GGA-PBE predicts that TaW3 (Ama2) has a volume per atom of 16.8 Å^3/atom.

GGA-PBEsol predicts that Na2PO8I (P3) (remark: doubtful) has a mean distance to the closest neighbouring atom of 1.756 angstrom, a cell parameter along the c axis of 10.63 angstrom and a ⟨d⟩ from the I site to its 4 NNs of 1.782 angstrom.

GGA-PBE gives Cu2CdTiS4 (I-42m) a calculated direct gap Eg,dir of 0.843 eV.

GGA-PBEsol predicts that NiAg2 (Immm) has an E_form of 0.21 eV per atom.